DFT results

When C<sub>4</sub>H<sub>6</sub> in C2/m is calculated with HSE06+D3(BJ) (remark: doubtful), the directional harmonic mean hole mass ⟨1/m<sub>h</sub>*⟩⁻¹ is 1.299 m₀. We ran PET-MAD-S 1.6 (machine-learned potential) on Cu<sub>3</sub>Al intermetallic in P6<sub>3</sub>/mmc and found that its mean atomic volume is 12.0 Å³ per atom. When ferroelectric orthorhombic HfO<sub>2</sub> (-2.25% axial strain in the [001] direction) is calculated with mBJ, the calculated E<sub>g</sub> (direct) is 6.278 eV. When unstrained HfO2 (phase not stated) is measured, the smallest direct gap is 5.9 eV. When Co<sub>6</sub>Fe<sub>3</sub>Al<sub>2</sub>In intermetallic in Immm (ε = -2.25% along [100], all other strain components zero) is calculated with r2SCAN meta-GGA, the magnetization M is 1.28 μB/atom.